According to B3LYP-D4/C-PCM, the first intermediate in the aqueous cleavage of the Si-N bond of Si(OPO(OH)2)(OH)2-NHSiH3 (a cluster model of nitride in phosphoric acid) by F⁻ (3 further explicit waters, etchant at 1 mol/L, associative path; at this point: adduct) has a d(Si–N) for the bond to the leaving group of 1.747 Å, a Si–F bond distance (new bond) of 1.712 Å and an angle between the newly formed bond and the leaving-group bond of 92 °.